SmBiO3 (R-3), (0001) surface by r2SCAN -> E_surf 0.25 J m-2
Hf₆Ga₁₂ScLa₆Ca₆SbO₄₈ (R3̄), (022̄1) slab by r2SCAN -> E_surf 1.36 J m-2
AgCuLi₃NaSb₂ (Pmm2), (112) slab by r2SCAN+rVV10 -> E_surf 0.63 J m-2
Pa₂Th₂O₉ (P3̄m1), (011̄1) slab by r2SCAN -> E_surf 0.89 J m-2
Be₂NiV (Fm3̄m), (100) slab by PBEsol -> E_surf 2.61 J m-2
Ga3Se2S (C2/m), (20-1) surface by r2SCAN+rVV10 -> E_surf 0.12 J m-2
ZnCu₂BSe₃Cl (Pmn2₁), (120) slab by r2SCAN -> E_surf 0.23 J m-2
OsRu₃Si₄ (Im3̄m), (321) slab by r2SCAN -> E_surf 2.04 J m-2
Au₅Ag₅Rb₂ (Pmmm), (100) slab by r2SCAN -> E_surf 0.71 J m-2
W₂TaGeSi₅ (C2), (201̄) slab by r2SCAN -> E_surf 1.76 J m-2
AgCu₃Mg₄Sb₄ (I4̄c2), (001) slab by r2SCAN+rVV10 (remark: may be polar) -> E_surf 0.80 J m-2
TlSbTe₂ (thallium antimony ditelluride) (R3̄m), (0001) slab by r2SCAN+rVV10 -> E_surf 0.33 J m-2
IrPSe (P2₁3), (111) slab by r2SCAN+rVV10 (remark: may be polar) -> E_surf 2.11 J m-2
RuSi₂ (Cmce), (110) slab by r2SCAN -> E_surf 1.60 J m-2
KAuH3 (Cmmm), (131) surface by r2SCAN+rVV10 -> E_surf 0.23 J m-2
W₆BaTe₆ (P6̄), (516̄0) slab by r2SCAN+rVV10 -> E_surf 0.38 J m-2
Pt₃PdS₄ (P4₂/m), (120) slab by r2SCAN (remark: may be polar) -> E_surf 1.04 J m-2
MgAuSb (I-4c2), (110) surface by r2SCAN+rVV10 -> E_surf 0.69 J m-2
Nb₁₉Ge₅ (P2/m), (102̄) slab by r2SCAN -> E_surf 2.29 J m-2
Mo₂Ti₂C₃ (C2/m), (001) slab by r2SCAN -> E_surf 2.58 J m-2
PbKSb (Pnma), (101) slab by r2SCAN -> E_surf 0.27 J m-2
SrCu2Sn2Te4 (Cm), (110) surface by r2SCAN+rVV10 -> E_surf 0.37 J m-2
MgGa2GeSb4 (I-4), (110) surface by r2SCAN -> E_surf 0.54 J m-2
Zn₄Ca₂SrON₄ (R3m), (0001) slab by r2SCAN -> E_surf 0.97 J m-2
In₂Ir₄Ta₃Sb₃ (P4̄3m), (110) slab by r2SCAN+rVV10 -> E_surf 2.14 J m-2
Ga₄In₆Sc₂Bi₄O₂₁ (Cm), (001) slab by r2SCAN -> E_surf 0.56 J m-2
ZnSc₃N (Pm3̄m), (100) slab by PBEsol -> E_surf 1.45 J m-2
Ga4GeS4 (Pa-3), (210) surface by r2SCAN -> E_surf 0.71 J m-2
CuAl6Ge2 (P-62m), (11-21) surface by r2SCAN -> E_surf 0.70 J m-2
CdAs₄ (P4₁2₁2), (203) slab by r2SCAN+rVV10 (remark: may be polar) -> E_surf 0.67 J m-2
Zn₉Cu₆Mg₂Ca₂ (R3̄m), (011̄2) slab by r2SCAN -> E_surf 1.03 J m-2
Ca₂O₂F₂ (C2/m), (111) slab by r2SCAN+rVV10 -> E_surf 0.51 J m-2